Compound; System; Method; Remark; Initial-state O 1s binding-energy shift (relative to its element's mean in the defect-free film) [eV]; Initial-state O 1s binding-energy shift (relative to the same atom without the defect) [eV]
amorphous In-Ga oxide (In:Ga = 3:1); "O atom (bonded to 3 In and 1 Ga; 2.91 Å from the defect) at an O vacancy holding one H (charge +1; as H on metal; the missing O was bonded to 1 In and 2 Ga; nearest metals Ga at 1.8 Å, Ga at 2.2 Å, In at 2.3 Å, In at 3.2 Å and Ga at 3.2 Å)"; r²SCAN; "not checked against measurements; a learned potential made the glass; without the cell's charged background, about 0.2 eV higher per unit of positive charge; with the core hole its sign may differ"; 0.48; 0.07
amorphous mixed oxide of indium, gallium and zinc in the atomic proportions 1:1:2; "O atom (bonded to 2 In and 1 Zn; 2.99 Å from the defect) at interstitial H (charge -1; as H on metal; nearest metals In at 1.8 Å, In at 2.0 Å, In at 2.9 Å, Zn at 3.0 Å and Zn at 3.0 Å)"; r²SCAN; "not checked against measurements; a learned potential made the glass; usually not the lowest form at this charge; includes a lasting rearrangement of the glass; without the cell's charged background, about 0.2 eV higher per unit of positive charge; with the core hole its sign may differ"; -0.59; -0.18
InGaZnO₄ with an amorphous structure; "O atom (bonded to 1 In, 1 Ga and 1 Zn; 3.74 Å from the defect) at an O vacancy holding one H (charge -1; as H on metal; the missing O was bonded to 2 In and 1 Ga; nearest metals Ga at 2.1 Å, Ga at 2.3 Å, In at 2.6 Å, In at 2.8 Å and In at 3.5 Å)"; r²SCAN; "not checked against measurements; a learned potential made the glass; it may ionize in a larger cell; metals trap two of the electrons, and in HSE06 such forms are almost never as stable as charge +1; without the cell's charged background, about 0.2 eV higher per unit of positive charge; with the core hole its sign may differ"; -0.39; 0.10
amorphous mixed oxide of indium, gallium and zinc in the atomic proportions 2:2:1; "O atom (bonded to 3 In and 1 Zn; 3.16 Å from the defect) at interstitial H (charge +1; as a hydroxyl; nearest metals Ga at 2.4 Å, In at 2.6 Å, In at 2.7 Å, In at 3.0 Å and Ga at 3.3 Å)"; r²SCAN; "not checked against measurements; a learned potential made the glass; includes a lasting rearrangement of the glass; without the cell's charged background, about 0.2 eV higher per unit of positive charge; with the core hole its sign may differ"; 0.18; 0.02
amorphous In-Ga-Zn oxide (In:Ga:Zn = 5:1:3); "O atom (bonded to 1 In, 1 Ga and 1 Zn; 3.51 Å from the defect) at an O vacancy (charge 0; the missing O was bonded to 4 In; nearest metals In at 1.8 Å, In at 2.2 Å, In at 2.3 Å, In at 2.5 Å and In at 3.7 Å)"; r²SCAN; "not checked against measurements; a learned potential made the glass; with the core hole its sign may differ"; 0.08; 0.15
amorphous In-Ga-Zn oxide (In:Ga:Zn = 1:1:4); "O atom (neighbours Ga at 1.89 Å (which has 4 O), Zn at 1.91 Å (4 O), In at 2.13 Å (5 O); 2.3 Å from the defect) at an O vacancy (charge +2; the missing O was bonded to 1 In, 1 Ga and 1 Zn; nearest metals In at 2.3 Å, Zn at 2.5 Å, Ga at 2.7 Å, In at 3.4 Å and In at 3.5 Å)"; r²SCAN; "not checked against measurements; a learned potential made the glass; without the cell's charged background, about 0.2 eV higher per unit of positive charge; with the core hole its sign may differ"; 0.11; 0.77
amorphous mixed oxide of indium, gallium and zinc in the atomic proportions 4:2:3; "O atom (bonded to 2 In and 1 Ga; 2.90 Å from the defect) at an O vacancy holding two H (charge 0; as two H on metals; the missing O was bonded to 3 In; nearest metals In at 1.9 Å, In at 2.2 Å, In at 2.3 Å, Zn at 2.9 Å and Zn at 3.2 Å)"; r²SCAN; "not checked against measurements; a learned potential made the glass; with the core hole its sign may differ"; -0.04; -0.16
amorphous oxide of In and Zn in the atomic ratio 5:1; "O atom (bonded to 2 In and 2 Zn; 3.79 Å from the defect) at an O vacancy (charge 0; the missing O was bonded to 3 In and 1 Zn; nearest metals In at 1.8 Å, Zn at 2.4 Å, In at 2.6 Å, In at 2.7 Å and In at 3.0 Å)"; r²SCAN; "not checked against measurements; a learned potential made the glass; it may ionize in a larger cell; with the core hole its sign may differ"; 0.35; 0.03